Calculated properties

Crystal; Symmetry; Case; Method; γ_surf [J/m2]
Na3LiAgCl3Br2; Imm2; (100) surface, 7.9 Å film; DFT-PBEsol; 0.30